compound & space group & method & bulk modulus K [GPa] \\
\hline
Ni$_2$ScAsO$_6$ & R3 & r2SCAN+U & 204 \\
Pb2SiSe4 & P21/c & r2SCAN+rVV10 & 21 \\